DFT results

We ran GGA-PBEsol on Mg$_{4}$CdHgAs$_{4}$ in Pm, #6 and found that its mean bond length between the Hg site and its 7 nearest neighbours is 2.830 Å.